With r2SCAN-D4//ωB97X-D3(BJ), we obtain for the abstraction reaction Zn(C2H5)2 + CH3 → Zn(C2H4)(C2H5) + CH4 in the gas phase a molar reaction enthalpy ΔrH at T = 298 K of -52.2 kJ mol⁻¹.
Calculations on the etch step (*Ge)GeH2Cl + HF(g) → *GeH + GeH2ClF(g) (HF breaking the last Ge-Ge back bond) on Ge(111) with a monolayer of H (one on each outermost Ge atom) (computational cell spanning 1.25 nm² in the surface plane) with r2SCAN+rVV10 yield a ZPE correction to the activation energy from the adsorbed state of -0.10 eV, a ZPE correction to the transition-state energy relative to the separated reactants of -0.04 eV, a zero-point contribution to the adsorption energy of the reactant of 0.05 eV and a vibrational zero-point energy of the separated products relative to that of the separated reactants of 0.00 eV.
Calculations on gaseous Y(EtCp)2 (name: bis(ethylcyclopentadienyl)yttrium) with binary-encounter-Bethe (BEB) theory on G0W0 levels//ωB97X-D3(BJ) (remark: not checked against measurements) yield a total electron-impact ionization cross section at 50 eV of 40.8 Å², a total electron-impact ionization cross section at 70 eV of 42.2 Å², a total electron-impact ionization cross section at 100 eV of 40.3 Å², a total electron-impact ionization cross section at 200 eV of 31.2 Å², a total electron-impact ionization cross section at 500 eV of 18.0 Å² and a total electron-impact ionization cross section at 1000 eV of 10.9 Å².
Calculations on the neutral complex [Sn(CH2N5)(CH3N5)(OH)] in water (trigonal pyramidal, singlet, ligand bound by 2 ring N, protonated at ring N; ligand, in any protonation state: 5-aminotetrazolate) with ωB97M-V/SMD//B3LYP-D4 with 12 explicit outer waters yield a Σq_IAO(outer H2O) of -0.13 e.
Calculations on an O atom (neighbours Zn at 1.90 Å (which has 3 O), Zn at 1.92 Å (4 O), Zn at 2.01 Å (4 O), Zn at 2.04 Å (4 O); 2.4 Å from the defect) at an O vacancy (charge +2; the missing O was bonded to 4 Zn; nearest metals Zn at 1.9 Å, Zn at 2.3 Å, Zn at 2.3 Å, Zn at 2.6 Å and Zn at 3.1 Å) in In-Zn-O in the amorphous phase (In:Zn at. ratio 1:5) (broadened by 1 eV, energy scale aligned to the experimental peak of ZnO) with r2SCAN with a full core hole (remark: not checked against measurements; a learned potential made the glass) yield an O K-edge absorption intensity at the top of peak 1 of 3 (as a cross section) of 0.93 Mb, a peak absorption cross section at the oxygen K edge (2nd peak out of 3) of 0.75 Mb and an O K-edge absorption cross section at the 3rd of 3 peaks of 0.56 Mb.
With r2SCAN molecular dynamics, we obtain for one impact of a neutral 25 eV Ar atom on silanol-bearing (4.9 single SiOH per nm²) α-cristobalite SiO2(101) given 2.5 HCl per nm² (incident along the normal, on a line that passes 1.64 Å from O 0.3 Å below the top and 1.97 Å from H at the top, slab at 0 K, depths below the host's highest atom, negative above it) (remark: the total energy wasn't well conserved; one trajectory, not a mean) a slab kinetic energy at 37 fs of 1.44 eV, a slab kinetic energy at 43.5 fs of 2.73 eV, a slab kinetic energy at 54.8 fs of 7.66 eV, a slab kinetic energy at 90.8 fs of 8.01 eV, a slab kinetic energy at 165.8 fs of 8.82 eV and a slab kinetic energy at 285.8 fs of 7.31 eV.
Calculations on Ge incorporated on the Al sublattice (Ge_{Al}) in α-Al2O3 (spin state with total moment 0 μB for defect charge +1 and 1 μB for defect charge 0) with DD-r2SCAN (remark: one charge is never the lowest (negative U)) yield a (1+/0) CTL above the VBM of 7.22 eV and a (1+/0) CTL below the CBM of 2.93 eV.
Calculations on the gas-phase protolysis Pt(CH3)3Cp + CH3OH → Pt(CH3O)(CH3)3 + CpH with PBE0-D3(BJ)//ωB97X-D3(BJ) (remark: the same calculation in ωB97M-V missed its lab check on activation energies; the saddle lies below the separated products) yield a ΔH‡ (298 K, singlet path, vs. separated reactants) of 80.0 kJ mol⁻¹.
Calculations on an O atom (bonded to 3 In; to 4 In without the defect; 3.11 Å from the defect) at interstitial H (charge -1; as a hydroxyl; nearest metals Zn at 2.5 Å, In at 2.7 Å, In at 2.9 Å, In at 2.9 Å and In at 3.1 Å) in In-Zn-O in the amorphous phase (In:Zn at. ratio 5:1) with r²SCAN (remark: not checked against measurements; a learned potential made the glass; it may ionize in a larger cell; metals trap two of the electrons, and in HSE06 such forms are almost never as stable as charge +1; includes a lasting rearrangement of the glass; without the cell's charged background, about 0.2 eV higher per unit of positive charge; with the core hole its sign may differ) yield an initial-state O 1s core-level shift (CLS) from the mean O binding energy in the defect-free film of -0.52 eV and a defect-induced initial-state shift in the O 1s binding energy of the same atom of -0.78 eV.
With LC-ωPBE-D3(BJ)/SMD//B3LYP-D4 with no outer waters, we obtain for the reaction [Pb(C2H4NO2)(H2O)3]⁺ + C2H4NO2⁻ ⇌ [Pb(C2H4NO2)2] + 3 H2O in aqueous solution (ligand, in any protonation state: glycinate) (remark: the same calculation in ωB97M-V/SMD missed its lab check; the method's mean absolute error on like measurements is 10.4 log units) a lg K for complex formation at 25 °C of 11.6.
With RPBE//rev-vdW-DF2, we obtain for SiH adsorbed on Si-terminated Mo3Si(110) precovered with 5.9 O per nm² (1.35 nm² cell) (remark: the same calculation in rev-vdW-DF2 missed its lab check on clean surfaces) an energy of formation from SiH4(g) and H2(g) of -0.18 eV.
Calculations on Nb on In's site in InAl3P4 in P-43m (an ordered alloy, with the pure elements as reservoirs) with r2SCAN with HSE06 band edges (remark: not checked against measurements) yield a defect formation energy at mid-gap of 1.27 eV and a stable charge state q at midgap EF of 0.00 e.
Calculations on an O atom (bonded to 1 In, 1 Ga and 1 Zn; 2.98 Å from the defect) at an O vacancy with one H 2.7 Å away (charge -1; as H on metal; the missing O was bonded to 2 In and 2 Zn; the metals nearest to the vacant site are In at 1.7 Å, Zn at 1.9 Å, In at 2.0 Å, Zn at 2.7 Å and Ga at 3.6 Å) in a-InGaZnO (In:Ga:Zn = 5:1:6) with r²SCAN (remark: such values missed their lab check; a learned potential made the glass; it may ionize in a larger cell; metals trap two of the electrons, and in HSE06 such forms are almost never as stable as charge +1) yield an electric quadrupole coupling constant C_Q of the O-17 nucleus of 4.41 MHz and an asymmetry parameter of the nuclear quadrupole interaction of 0.24.
Calculations on aqueous [TeO(C3H3O4)2(OH)3]⁻ (octahedral, singlet, ligand bound by 2 carboxyl O, protonated at carboxyl O ×2; ligand, in any protonation state: malonate) with ωB97M-V/SMD//B3LYP-D4 with 12 explicit outer waters yield a Σq_IAO(outer H2O) of -0.20 e.
With GGA-PBEsol, we obtain for Hf at the Rh/TiN coincidence phase boundary with (111) planes facing each other and Ti-terminated TiN (interfacial solute density of one atom per 1.00 nm², 16:13 surface cells in coincidence at 13.9°, TiN side strained by -0.4% and -0.4%) (remark: the same calculation in r2SCAN missed its lab check; an idealized interface, with no sites tried inside the TiN; the conductor would break within itself first) a Rice-Wang change in work of separation per solute atom, solute on the TiN fracture surface (negative if embrittling) of 3.75 eV.
With HSE06 on r2SCAN geometries, we obtain for an In atom (with a share of the trapped electrons; neighbours O at 2.08, 2.16, 2.24 and 2.35 Å; nearest metal Ga at 2.70 Å; 2.13 Å from the defect) at an O vacancy with one H 3.8 Å away (charge -1; as H on metal; the missing O was bonded to 3 Ga; the metals nearest to the vacant site are Ga at 1.4 Å, In at 2.1 Å, Zn at 2.4 Å, Ga at 3.3 Å and Ga at 3.4 Å) in a-InGaZnO (In:Ga:Zn = 1:3:2) (remark: such values missed their lab check, which had only other elements; a learned potential made the glass; metals trap two of the electrons, and in HSE06 such forms are almost never as stable as charge +1) a ¹¹⁵In NQCC (C_Q) of -277 MHz and an asymmetry parameter of the nuclear quadrupole interaction of 0.32.
Calculations on the gas-phase reaction CrCp2 → CrCp + Cp with CCSD(T)//PBE0-D3(BJ) (remark: not checked against measurements; a ground state's spin is unsure; the program warned about an electronic state) yield a bond dissociation enthalpy at 298 K of 430.2 kJ mol⁻¹.
With HISS, we obtain for Pd incorporated on the Ga sublattice (Pd_{Ga}) in zinc blende GaAs (spin state with total moment 2 μB for defect charge +1 and 3 μB for defect charge 0) (remark: the spin is unsure; such values missed their lab check) a lattice relaxation energy in charge state +1, starting from the relaxed structure of charge state 0 of 0.08 eV, a Huang-Rhys parameter for charge state +1, from the relaxed geometry of charge state 0 of 5.4, an effective phonon energy ħΩ in charge state +1, along the +1/0 configuration coordinate of 13 meV, a lattice relaxation energy in charge state 0, starting from the relaxed structure of charge state +1 of 0.10 eV, a Huang-Rhys parameter for charge state 0, from the relaxed geometry of charge state +1 of 6.1 and an effective phonon energy ħΩ in charge state 0, along the +1/0 configuration coordinate of 15 meV.
With HSE, we obtain for an O vacancy near the interface of HfO2/SiO2 on Si(001) (model 2) (4.6 Å deep in a-HfO2, measured from interface 3, the 2nd SiO2/HfO2 interface, 3-fold Hf-coordinated site) (remark: one site in one model; this method missed its lab check) an isotropic HFCC (177Hf) of the atom with the largest spin population, charge state +1 of 611.4 MHz.
Calculations on OH on S's site in free-standing monolayer MoSSe (Janus 2H) with dielectric-dependent range-separated hybrid r2SCAN (remark: such values missed their lab check) yield a (1+/0) CTL above the VBM of 1.70 eV, a (1+/0) CTL below the CBM of 0.90 eV and an ε(+1/0) vs. vacuum of -4.64 eV.
Calculations on an In atom (bonded to 6 O at 2.10 to 2.30 Å) in amorphous In2O3 (defect-free, quenched sample 5) with r²SCAN (remark: such values missed their lab check, which had only other elements; a learned potential made the glass) yield a ¹¹⁵In NQCC (C_Q) of 243 MHz and an asymmetry parameter of the nuclear quadrupole interaction of 0.37.
Calculations on the reaction Si-Si + NH3 → Si-NH2 + H-Si of one molecule with one Si-Si bond in a-SiO_x with x = 1.75 (simulation cell: Si40O70) (typical 2.31 Å Si–Si bond, attacked Si bonded to 3 O and 1 Si, leaving Si to 3 O and 1 Si at angles 104°, 112°, 113° to the bond, transition state) with r2SCAN+rVV10 (remark: the glass is a bond-switching model; other bonds change too) yield a Bader charge on the attacked Si atom of 2.96 e, a Bader charge q(Si) of the leaving atom of 2.44 e, a net Bader charge on the reacting molecule's N of -1.42 e and a transferred-H Bader charge of -0.03 e.
Calculations on Nb segregant at the Al-terminated Rh(111)/α-Al2O3(0001) coincidence interface (interfacial solute density of one atom per 0.75 nm², 3:1 surface cells in coincidence at 30°, Al2O3 side strained by -2.2% and -2.2%) with GGA-PBEsol (remark: the same calculation in r2SCAN missed its lab check; an idealized interface, with no sites tried inside the Al2O3; the cell's two interfaces act on each other across the thin layer; a lower structure may exist) yield an effect of solute on work of separation, per solute atom, Rice-Wang (positive = cohesion-enhancing, negative = embrittling), Rh-side fracture surface carrying the solute of -0.09 eV.
Calculations on the reaction Si2H6* → 2 SiH3* on Si-terminated tetragonal MoSi2(112) precovered with 5.6 I per nm² (1.24 nm² cell) with optB88-vdW//rev-vdW-DF2 (remark: the same calculation in rev-vdW-DF2 missed its lab check on clean surfaces' barriers; the barrier may be far too high, as the path may not begin at the reactant's lowest pose; the surface itself rearranges; the layer rearranges into a higher form than its reference, and a lower one may exist; the search may have missed a lower arrangement of the layer) yield a transition-state energy relative to the gas-phase reactant of 1.47 eV and a transition-state energy relative to that on the clean surface, both referenced to the gas phase of 1.27 eV.
With binary-encounter-Bethe (BEB) theory on G0W0 levels//ωB97X-D3(BJ), we obtain for gaseous SiHEt (name: ethylhydridosilicon) (remark: not checked against measurements) an electron-impact ionisation rate coefficient for Maxwellian electrons at kT = 2 eV of 5.5e-16 m³/s, an electron-impact ionisation rate coefficient for Maxwellian electrons at kT = 3 eV of 3.5e-15 m³/s, an electron-impact ionisation rate coefficient for Maxwellian electrons at kT = 5 eV of 1.9e-14 m³/s and an electron-impact ionisation rate coefficient for Maxwellian electrons at kT = 10 eV of 8.6e-14 m³/s.
Calculations on the reaction Mo(PhMe)2* → Mo(cyclo[C(CH2)CHCHCHCHCH])(PhMe)* + H* on Mo(110) precovered with 1.1 PhMe per nm² (1.75 nm² cell) with r2SCAN+rVV10//rev-vdW-DF2 (remark: the same calculation in rev-vdW-DF2 missed its lab check on clean surfaces' barriers; the barrier may be far too high, as the path may not begin at the reactant's lowest pose; any barrier to entering the layer is left out) yield a transition-state energy relative to the gas-phase reactant of -1.52 eV.
With HSE06 on r2SCAN+rVV10 geometries, we obtain for antipolar orthorhombic (Pbca) HfO2 with La on 6.25% of the cation sites and compensating vacancies on 1.56% of the O sites (clamped to the polar phase's (001) plane at 0% biaxial strain, in its own lowest orientation, one quasi-random Hf30La2O63 cell) (remark: not checked against measurements) an energy difference from the polar Pca2_1 film, E − E_film(Pca2_1) of -6.4 meV per formula unit.
With DD-PBE0, we obtain for interstitial H in amorphous Ga-Zn oxide (Ga:Zn = 1:2) (156-atom sample no. 2, Fermi level at the conduction band minimum, against ½H2) (remark: a learned potential made the glass; not checked against measurements; includes a lasting rearrangement of the glass) a formation energy E_f at the most favorable site for OH with two neighboring trapped electrons at charge -1 of -0.24 eV.
Calculations on the Si-Al pair (Si_{Zr}–Al_{Zr}) in monoclinic ZrO2 in P21/c (charge 0, spin 1/2, about C1 symmetry, nucleus: Zr with 7 O at 2.04 to 2.36 Å, 2.16 Å from the atom with the most spin) with HSE (remark: a lower, rearranged state exists; the isotropic part is numerically unsure by about 3 MHz; the isotropic part lacks core polarization) yield an isotropic component of the ⁹¹Zr hyperfine tensor of 8.29 MHz.
With HSE, we obtain for the H-vacancy pair (H_{i}–V_{Y}) in cubic Y2O3 in Ia-3 (charge -1, spin 1/2, on the Y site with 6 O at a mean 2.28 Å, about C1 symmetry, nucleus: O with 3 Y at 2.29 to 2.39 Å, with the most spin) (remark: this charge is never the stable one) a ¹⁷O A-tensor eigenvalue of smallest magnitude of 84.1 MHz, a ¹⁷O principal hyperfine coupling constant (middle by magnitude) of 85.6 MHz, a ¹⁷O principal hyperfine coupling constant (largest in magnitude) of -297 MHz and a core contribution to the ¹⁷O Fermi contact term of 108 MHz.
Calculations on the Sc-F pair (Sc_{Mg}–F_{O}) in rock salt MgO (charge +1, spin 1/2, about C2v symmetry, nucleus: Sc with 5 O at 2.12 to 2.20 Å and 1 F at 2.26 Å, part of the defect and with the most spin) with HSE (remark: transition-metal guests' couplings missed their lab check; the orbital term is left out, and may be large) yield a Fermi contact hyperfine coupling of ⁴⁵Sc of -139 MHz and a (A∥ − a_iso)/2 for the ⁴⁵Sc nucleus of -41.5 MHz.
Calculations on the aqueous conversion of [Ce(C2H6O7P2)(H2O)6]⁺ (capped square antiprismatic, doublet, ligand bound by 1 alcohol OH and 2 phosphoryl O, protonated at coordinated alcohol O and phosphoryl O ×2) to [Ce(C2H6O7P2)(H2O)5]⁺ (capped trigonal prismatic, doublet, ligand bound by 2 phosphoryl O, protonated at alcohol O and phosphoryl O ×2) (balanced by liquid water; ligand, in any protonation state: 1-hydroxyethane-1,1-diphosphonate) with r2SCAN-D4/SMD//B3LYP-D4 with no outer waters (remark: not checked against measurements; Ce's f orbital was held fixed, which can move it by several kJ/mol) yield a standard Gibbs energy change at 25 °C of 0.6 kJ mol⁻¹.